DFT results

According to HSE06-D3//r2SCAN+rVV10, Si2H6 on Si(100)-(2×1) where every dimer carries one OH on one atom and one H on the other, the OH always on the same side of the row (coverage 0.85 per nm², reacted: split into SiH3 (on Si) and SiOH4 (with OH from the surface, unbound), 1 Si-Si bond opened) (remark: not checked against measurements; other products may be lower) has a reaction energy for chemisorption from the gas, with reaction at the surface (negative = exothermic) of -1.02 eV.
At the r2SCAN + Landauer transport level, the C11b MoSi2(110) / about 10 Å of melt-quenched TiN / C11b MoSi2(110) junction (lowest-energy structure of 3 small-cell samples, stack written from bottom to top, close-packed directions parallel) (remark: this method missed its lab check on sharp joins of pure metals; a learned potential made the glass; sensitive to the cell, as the crystal has few channels) shows a resistance-area product of 18.8 fΩ m², an electron reflection coefficient R (mean) of 68.2 % and a Landauer conductance per unit area of 0.03624 ×10¹⁵ S/m².
At the PW6B95-D3(BJ)//ωB97X-D3(BJ) level, the homogeneous gas reaction in which WCl5 and SiH(CH3)3 swap ligands to yield WHCl4 and SiCl(CH3)3 (remark: not checked against measurements; strong spin-orbit coupling is left out) shows an enthalpy of activation at 298 K (doublet pathway, from separated reactants) of 18.4 kJ/mol.
At the ωB97M-V//ωB97X-D3(BJ) level, the gas-phase DEA reaction SnOBr2 + e⁻ → SnBr2⁻ + O (remark: not checked against measurements) shows a thermochemical threshold at 0 K of 0.55 eV.
At the r2SCAN+rVV10 level, the reaction RuO2(OH)(μ-O)* + H2 → (RuO2(OH)(μ-O)·H2)* (with its H-H bond parted) on methylated amorphous SiO2 (a model of SiOCH), with 2.8 Si-CH3 and 1.4 OH per nm², carrying the product of C-H* + RuO4 → C-(RuO4·H)* (cell footprint 1.45 nm²) (remark: not checked against measurements; one patch of a glass that a learned potential made; the slab may have a lower form) shows an annealed-surface reaction energy, separated reactants to adsorbed products of -1.77 eV.
At the PBEsol + Boltzmann transport with a constant mean free path level, rock-salt zirconium monophosphide (r2SCAN-relaxed structure) (remark: not checked against measurements) shows a relative resistivity change in a transverse magnetic field (orbital effect, averaged over three axes, B times mean free path of 100 T nm) of 0.37 %, a relative resistivity change in a transverse magnetic field (orbital effect, averaged over three axes, B times mean free path of 1000 T nm) of 12 %, a longitudinal Lorentz-force magnetoresistance Δρ/ρ0 (three-axis mean, B × mean free path = 100 T nm) of 0.13 % and a longitudinal Lorentz-force magnetoresistance Δρ/ρ0 (three-axis mean, B × mean free path = 1000 T nm) of 2.9 %.
At the scalar-relativistic CCSD(T) level, an isolated neutral Y–Cd atom pair (lowest potential curve found, separated-atom asymptote set to zero) (remark: not checked against measurements; less sure, as one determinant describes the pair poorly) shows an interaction energy ΔE_int at 2.4 Å of 1.459 eV.
According to optB88-vdW//rev-vdW-DF2, the reaction RuO(C6H6)* → RuO* + C6H6* on Ru(0001) (remark: this method puts whole depositions too far uphill) has a reaction energy relative to isolated adsorbed species, without coadsorbate interactions of -0.40 eV.
At the r2SCAN+rVV10 level, a free-standing (111) film of 5 cation layers cut from polar orthorhombic (Pca21) Hf0.5Zr0.5O2 (polar axis c, Hf and Zr in alternate planes, with 3 H2O taken up on each face per 45 Å² cell) (remark: not checked against measurements) shows a Δd_1,2/d_bulk (cation layers counted from the positive-polarization face) of 1.2 %, a Δd_2,3/d_bulk (cation layers counted from the positive-polarization face) of 0.7 %, a Δd_3,4/d_bulk (cation layers counted from the positive-polarization face) of 0.5 % and a Δd_4,5/d_bulk (cation layers counted from the positive-polarization face) of 0.3 %.
At the LAK on r2SCAN geometries level, N-doped 3C-SiC (F-43m, 7.6×10²⁰ cm⁻³, 1.56% of Si sites substituted) (non-SOC calculation, ordered array of charge-neutral dopants, undoped r2SCAN cell parameters, dopant point group 3m) (remark: not checked against measurements) shows a calculated Eg (undoped host) of 2.134 eV.
At the a collision-limit estimate on CCSD(T)//PBE0-D3(BJ) level, the gas-phase reaction AlMe2Cl(NH2Me) → AlMe2Cl + MeNH2 (remark: not checked against measurements) shows a log10 of an upper bound on the high-pressure rate constant in s⁻¹ at 200 °C of 4.1, a log10 of an upper bound on the high-pressure rate constant in s⁻¹ at 300 °C of 6.6 and a log10 of an upper bound on the high-pressure rate constant in s⁻¹ at 400 °C of 8.3.
According to rev-vdW-DF2//r2SCAN+rVV10, HBr/MgO(100) (11.4 molecules nm⁻² adsorbed on the clean surface) (simulation cell with a 1.41 nm² cross-section parallel to the surface) (remark: a rebuilt layer, which a real surface needn't reach) has a change in vacuum level on surface modification, aligned to the potential in the slab interior of 2.33 eV.